Calculated properties

We ran PET-MAD-S 1.6 (machine-learned potential) on Li2Ba2SbBi (P-6m2) (+4.5% shear strain between [0001] and [11-20]) and found that its strain energy per atom is 4.915 meV/atom and its stress in shear is 1.062 GPa.

When Ca₂InO₆Sb (No. 146) is calculated with DFT-PBEsol (remark: without LO-TO splitting), the highest-frequency Γ mode without LO–TO splitting is 700 cm⁻¹.

We ran DFT (LDA) on trigonal BaSi₂ and found that its mean density of states in a window of roughly ±0.2 eV centred on EF is 0.332 states/eV per atom and its ⟨vF⟩ is 5.694 10⁵ m/s.

When C₁₀H₂I₂O₂S₂ (No. 15) is calculated with rVV10, the electron band mass is 4.30 m_e.

We ran DFT-HSE06 on Ti2PtCuAl2 (P-6m2) (-1.6% uniaxial strain along [1-100]) and found that its cell volume per atom is 14.9 Å3/atom.

When PtAgCuAl (Pmmm) is calculated with PET-MAD-S 1.6 (machine-learned potential) (remark: without LO-TO splitting), the highest-frequency Γ mode without LO–TO splitting is 245 cm⁻¹.

We ran PBEsol+DMFT on GaHf₂Mn₃ (No. 166) (at 5 GPa) and found that its largest persistent d-electron local moment in the paramagnet is 0.635 Bohr magnetons, its maximum instantaneous local moment of a d shell is 2.105 Bohr magnetons and its QP mass enhancement is 1.598.

When Ni₃Pt₂ (No. 139) is calculated with EAM (force field), the cell volume per atom is 12.1 Å3/atom.